reaction Al(iPr-amd)I* → Al(iPr-amd)* + I* on Al/Cu-terminated η2-CuAl(001) (axes b < c < a), iPr-amd: N,N'-diisopropylacetamidinate by harmonic transition-state theory on optB88-vdW//rev-vdW-DF2 (remark: the same calculation in rev-vdW-DF2 missed its lab check on barriers) -> log10 k_fwd (s⁻¹) at 200 °C 8.0, log10 k_fwd (s⁻¹) at 300 °C 8.9, log10 k_fwd (s⁻¹) at 400 °C 9.4, lg(k_rev/s⁻¹) at 300 °C, site-normalised, unit coverages 11.6
the reaction MoBr4* + SiH3* → MoBr3* + SiH3Br* on Mo/Si-terminated tetragonal MoSi2(110) by harmonic transition-state theory on RPBE//rev-vdW-DF2 -> log10(k_f/s⁻¹) at 200 °C, per site at unit coverages 5.8, log10(k_f/s⁻¹) at 300 °C, per site at unit coverages 7.1, log10(k_f/s⁻¹) at 400 °C, per site at unit coverages 8.1, lg(k_rev/s⁻¹) at 300 °C, site-normalised, unit coverages 9.8
loss of one H atom from adsorbed CH₃OH to the Ir(111) surface, leaving CH₃O* and H*, at a CO precoverage of 7.8 per nm², 1.03 nm² of surface per periodic cell by harmonic transition-state theory on optB88-vdW//rev-vdW-DF2 (remark: the same calculation in rev-vdW-DF2 missed its lab check on clean surfaces' barriers; the layer rearranges into a higher form than its reference, and a lower one may exist) -> log10 k_fwd (s⁻¹) at 200 °C 6.0, log10 k_fwd (s⁻¹) at 300 °C 7.1, log10 k_fwd (s⁻¹) at 400 °C 8.0, lg(k_rev/s⁻¹) at 300 °C, site-normalised, unit coverages 8.3, log10 γ (reaction probability per gas-phase collision with the surface, no blocking by the layer, 300 °C) -6.2
the reaction Ti(N(CH3)2)2Cl2* → Ti(N(CH3)2)2Cl* + Cl* on Al-terminated Al3Ti(110) precovered with 8.6 Cl per nm², 1.4 nm² cell by harmonic transition-state theory on r2SCAN+rVV10//rev-vdW-DF2 (remark: the same calculation in rev-vdW-DF2 missed its lab check on clean surfaces' barriers; the surface itself rearranges; the layer rearranges into a higher form than its reference, and a lower one may exist; may include a further rebuilding of the surface; the layer is metastable; only an estimate, as no saddle converged; may be too fast, as any rise to the separated fragments isn't counted) -> log10 k_fwd (s⁻¹) at 200 °C -4.6, log10 k_fwd (s⁻¹) at 300 °C -1.7, log10 k_fwd (s⁻¹) at 400 °C 0.4, log10 γ (reaction probability per gas-phase collision with the surface, no blocking by the layer, 300 °C) -14.2
hydrogen atom transfer from adsorbed 1,3-cyclohexadiene to the Rh(100) surface to leave the adsorbed CH₂CHCHCHCHCH ring, chd: 1,3-cyclohexadiene by harmonic transition-state theory on r2SCAN+rVV10//rev-vdW-DF2 (remark: the same calculation in rev-vdW-DF2 missed its lab check on barriers) -> log10 k_fwd (s⁻¹) at 200 °C 12.3, log10 k_fwd (s⁻¹) at 300 °C 12.4, log10 k_fwd (s⁻¹) at 400 °C 12.6, lg(k_rev/s⁻¹) at 300 °C, site-normalised, unit coverages 4.9, log10 of the reactive uptake coefficient per gas-surface collision at T = 300 °C 0.0
splitting of Mo(C₆H₆)₂* into co-products Mo(C₆H₆)* and C₆H₆* on the (111) face of molybdenum by harmonic transition-state theory on RPBE//rev-vdW-DF2 (remark: the path may rise further; only an estimate, as no saddle converged; the reactant is unbound in this method, so this means little) -> log10 k_fwd (s⁻¹) at 200 °C -2.7, log10 k_fwd (s⁻¹) at 300 °C 0.1, log10 k_fwd (s⁻¹) at 400 °C 2.0
CH₂CHCH₂* → CH₂CHCH* + H* on Al/Rh-terminated RhAl(110) with 5.9 preadsorbed AlCl per nm², 1.01 nm² of surface per periodic cell by harmonic transition-state theory on r2SCAN+rVV10//rev-vdW-DF2 (remark: the same calculation in rev-vdW-DF2 missed its lab check on clean surfaces' barriers; an adsorbed state may be short-lived; a lower path, on which other bonds change too, may exist; only an estimate, as no saddle converged) -> log10 k_fwd (s⁻¹) at 200 °C -1.9, log10 k_fwd (s⁻¹) at 300 °C 0.8, log10 k_fwd (s⁻¹) at 400 °C 2.7, lg(k_rev/s⁻¹) at 300 °C, site-normalised, unit coverages 7.9
CHC_ads → C2_ads + H_ads on aluminum-terminated NiAl(100) by harmonic transition-state theory on RPBE//rev-vdW-DF2 -> log10 k_fwd (s⁻¹) at 200 °C 0.9, log10 k_fwd (s⁻¹) at 300 °C 3.1, log10 k_fwd (s⁻¹) at 400 °C 4.6, lg(k_rev/s⁻¹) at 300 °C, site-normalised, unit coverages 4.7
reaction Ru(CH2CHCHCH2)(PhEt)* + O* → Ru(CH2CHCHCH2)* + cyclo[C(CH2CH3)CH(O)CHCHCHCH]* on Ru(10-15) precovered with 5.9 O per nm², 1.69 nm² cell, PhEt: ethylbenzene by harmonic transition-state theory on r2SCAN+rVV10//rev-vdW-DF2 (remark: the same calculation in rev-vdW-DF2 missed its lab check on clean surfaces' barriers; the layer rearranges into a higher form than its reference, and a lower one may exist; the search may have missed a lower arrangement of the layer; only an estimate, as no saddle converged; may be too fast, as any rise to the separated fragments isn't counted) -> log10(k_f/s⁻¹) at 200 °C, per site at unit coverages -3.4, log10(k_f/s⁻¹) at 300 °C, per site at unit coverages -0.5, log10(k_f/s⁻¹) at 400 °C, per site at unit coverages 1.5
surface reaction SiH₃Cl* → SiH₃* + Cl* over Si-terminated NbSi₂(101̄2) with a preadsorbed Cl density of 9.1 per nm², 1.53 nm² of surface per periodic cell by harmonic transition-state theory on optB88-vdW//rev-vdW-DF2 (remark: the same calculation in rev-vdW-DF2 missed its lab check on clean surfaces' barriers; the surface itself rearranges; the layer rearranges into a lower form than its reference; an adsorbed state may be short-lived; the layer has a lower arrangement that the search missed; the barrier may be too high, as the path starts above the reactants' lowest state; counts from the reactant's rearranged layer; the top may be too high, as its layer is in a higher form than the reactant's; the search may have missed a lower arrangement of the layer; may include a further rebuilding of the surface) -> log10 k_fwd (s⁻¹) at 200 °C -15.7, log10 k_fwd (s⁻¹) at 300 °C -11.1, log10 k_fwd (s⁻¹) at 400 °C -7.8
elementary step Si₂H₆* → SiH₃SiH₂* + H* on the Co/Si-terminated CoSi(100) surface precovered by 1.3 iPr-amd nm⁻², 1.56 nm² cell, iPr-amd: N,N'-diisopropylacetamidinate by harmonic transition-state theory on r2SCAN+rVV10//rev-vdW-DF2 (remark: the same calculation in rev-vdW-DF2 missed its lab check on clean surfaces' barriers; it may split as it lands; the slab's lower magnetic state isn't used) -> log10 k_fwd (s⁻¹) at 200 °C 9.0, log10 k_fwd (s⁻¹) at 300 °C 9.7, log10 k_fwd (s⁻¹) at 400 °C 10.2
surface reaction CCHC(CC)CC_ads → CCHCCC_ads + C2_ads at the Al/Ru-terminated (110) surface of RuAl by harmonic transition-state theory on rev-vdW-DF2 (remark: this method missed its lab check on barriers) -> log10 k_fwd (s⁻¹) at 200 °C 1.3, log10 k_fwd (s⁻¹) at 300 °C 3.4, log10 k_fwd (s⁻¹) at 400 °C 4.9, lg(k_rev/s⁻¹) at 300 °C, site-normalised, unit coverages 4.9
the reaction MoO2Cl2* → MoO2Cl* + Cl* on Si-terminated Mo3Si(110) precovered with 8.9 Si per nm², 1.35 nm² cell by harmonic transition-state theory on rev-vdW-DF2 (remark: this method missed its lab check on clean surfaces' barriers; an adsorbed state may be short-lived; no saddle, as the path falls straight to the products; may be too fast, as any rise to the separated fragments isn't counted) -> log10 k_fwd (s⁻¹) at 200 °C 10.7, log10 k_fwd (s⁻¹) at 300 °C 10.9, log10 k_fwd (s⁻¹) at 400 °C 11.1
adsorbed N(CH₃)₃ → adsorbed CH₃N(CH₂)CH₃ + adsorbed H on θ-CuAl₂(101) with Al/Cu termination by harmonic transition-state theory on RPBE//rev-vdW-DF2 -> log10 k_fwd (s⁻¹) at 200 °C -4.2, log10 k_fwd (s⁻¹) at 300 °C -1.2, log10 k_fwd (s⁻¹) at 400 °C 0.8, lg(k_rev/s⁻¹) at 300 °C, site-normalised, unit coverages 2.9, log10 of the reactive uptake coefficient per gas-surface collision at T = 300 °C -16.5
reaction H2* + Br* → HBr* + H* on Si-terminated ZrSi2(021) (axes c < a < b) by harmonic transition-state theory on r2SCAN+rVV10//rev-vdW-DF2 (remark: the same calculation in rev-vdW-DF2 missed its lab check on barriers) -> log10(k_f/s⁻¹) at 200 °C, per site at unit coverages -1.5, log10(k_f/s⁻¹) at 300 °C, per site at unit coverages 1.0, log10(k_f/s⁻¹) at 400 °C, per site at unit coverages 2.7, lg(k_rev/s⁻¹) at 300 °C, site-normalised, unit coverages 9.9
the reaction SiBr2N(CH3)2* → N(CH3)2* + SiBr2* on Sc/Si-terminated ScSi(010) (axes c < a < b) by harmonic transition-state theory on optB88-vdW//rev-vdW-DF2 (remark: the same calculation in rev-vdW-DF2 missed its lab check on barriers; only an estimate, as no saddle converged; further bonds break past the saddle) -> log10 k_fwd (s⁻¹) at 200 °C 7.0, log10 k_fwd (s⁻¹) at 300 °C 8.1, log10 k_fwd (s⁻¹) at 400 °C 8.8, lg(k_rev/s⁻¹) at 300 °C, site-normalised, unit coverages 1.8
Ta(CH₃)NCl₂_ad → Ta(CH₃)Cl₂_ad + N_ad on TaN(101̄1) (ε phase, N termination) by harmonic transition-state theory on r2SCAN+rVV10//rev-vdW-DF2 (remark: the same calculation in rev-vdW-DF2 missed its lab check on barriers; the saddle has no imaginary mode on a rigid slab) -> log10 k_fwd (s⁻¹) at 200 °C -1.8, log10 k_fwd (s⁻¹) at 300 °C 0.5, log10 k_fwd (s⁻¹) at 400 °C 2.2, lg(k_rev/s⁻¹) at 300 °C, site-normalised, unit coverages 7.4
CH₃–O bond-breaking step CH₃O* → CH₃* + O* on Al-terminated D023-ZrAl₃(110) by harmonic transition-state theory on optB88-vdW//rev-vdW-DF2 (remark: the same calculation in rev-vdW-DF2 missed its lab check on barriers) -> log10 k_fwd (s⁻¹) at 200 °C 1.3, log10 k_fwd (s⁻¹) at 300 °C 3.5, log10 k_fwd (s⁻¹) at 400 °C 5.1, lg(k_rev/s⁻¹) at 300 °C, site-normalised, unit coverages -6.9
SiHCl₃* → SiCl₃* + H* on Si-terminated PtSi(011) (b < a < c) with 17.7 Pt nm⁻² preadsorbed, 1.58 nm² of surface per periodic cell by harmonic transition-state theory on r2SCAN+rVV10//rev-vdW-DF2 (remark: the same calculation in rev-vdW-DF2 missed its lab check on clean surfaces' barriers; an adsorbed state may be short-lived; it may split as it lands; the saddle is mainly another motion than the bond's breaking; may be too fast, as any rise to the separated fragments isn't counted) -> log10 k_fwd (s⁻¹) at 200 °C 12.0, log10 k_fwd (s⁻¹) at 300 °C 12.1, log10 k_fwd (s⁻¹) at 400 °C 12.1
the reaction CH3C(CH2)OH* → CH3C(CH2)O* + H* on Pt(111) by harmonic transition-state theory on r2SCAN+rVV10//rev-vdW-DF2 (remark: the same calculation in rev-vdW-DF2 missed its lab check on barriers) -> log10 k_fwd (s⁻¹) at 200 °C 7.4, log10 k_fwd (s⁻¹) at 300 °C 8.3, log10 k_fwd (s⁻¹) at 400 °C 8.9, lg(k_rev/s⁻¹) at 300 °C, site-normalised, unit coverages 6.5, log10 of the reactive uptake coefficient per gas-surface collision at T = 300 °C 0.0
dissociation of adsorbed Hf(NH₃)F₂ into adsorbed Hf(NH₃)F and F on the Hf/N-terminated HfN(100) surface by harmonic transition-state theory on RPBE//rev-vdW-DF2 -> log10 k_fwd (s⁻¹) at 200 °C -2.8, log10 k_fwd (s⁻¹) at 300 °C -0.4, log10 k_fwd (s⁻¹) at 400 °C 1.4, lg(k_rev/s⁻¹) at 300 °C, site-normalised, unit coverages 6.8
reaction Ni(CH2CHCH2)(Cp)* → Ni(CH2CCH2)(Cp)* + H* on Si-terminated NiSi2(111) precovered with 5.2 I per nm², 1.15 nm² of surface per periodic cell by harmonic transition-state theory on rev-vdW-DF2 (remark: this method missed its lab check on clean surfaces' barriers; may be too fast, as any rise to the separated fragments isn't counted) -> log10 k_fwd (s⁻¹) at 200 °C 3.9, log10 k_fwd (s⁻¹) at 300 °C 5.5, log10 k_fwd (s⁻¹) at 400 °C 6.6